Computed values

[r²SCAN+rVV10] wurtzite ZnO with Si on 2.08% of the cation sites and compensating vacancies on 2.08% of the cation sites, stress-free, one quasi-random Zn46SiO48 cell (remark: not checked against measurements): a-axis lattice constant = 3.223 angstrom, unit-cell parameter c = 5.183 angstrom
[B3LYP-D4/C-PCM] aqueous cleavage of the Sn-O bond of Sn(OH)3-OSn(OH)2CH3 (a cluster model of a tin-oxo resist) by HF2⁻, 3 additional explicit water molecules, 1 M etchant, pathway in which the metal first binds the incoming group (remark: this method missed its lab check; another path, with a much lower barrier, may be taken instead; the metal has fewer neighbors than in many solids, so may react far more easily than its film; the metal may hold too few waters; ωB97M-V's barriers on metals are below measured ones; forms with a further bridge, which can be much lower, were left out): ΔG at 25 °C from the lower to the upper of the two points defining the ωB97M-V barrier = 42.0 kJ/mol
[CCSD(T)//ωB97X-D3(BJ)] electron-induced fragmentation of gas-phase LaH into H⁺, a neutral lanthanum atom and 2 outgoing electrons (remark: not checked against measurements; includes a large, rough spin-orbit shift; spin-contaminated; an atom's spin-orbit lowering may be too small): thermodynamic threshold (T = 0 K) = 16.22 eV
[PBEsol ΔSCF on r²SCAN+rVV10 geometries] bare Rh(111), C atom (in C8H10O2Ru; bonded to 3 C and Ru; one of 2 alike) of the adsorbed product of the step Ru(dmbd)(CO)3 → Ru(dmbd)(CO)2* + CO* (dmbd = 2,3-dimethylbutadiene), coverage 1.01 per nm² (remark: its lab check passed, but had no case like this; the product may have lower forms; a charge-transfer final state, so the main line may lie higher): binding energy Eb of the carbon 1s level with respect to the Fermi energy after calibration to one experimental line = 284.52 eV